DFT results

## CoAl in Pm-3m, tensile axis ∥ [221], all other σ_ij = 0
DFT (r2SCAN) results
remark: run without spin, though a magnetic state lies lower at the highest stress
minimum acoustic wave modulus ρv_min² (12.5% strain in tension): 17.9 GPa
minimum acoustic wave modulus ρv_min² (15% strain in tension): 7.6 GPa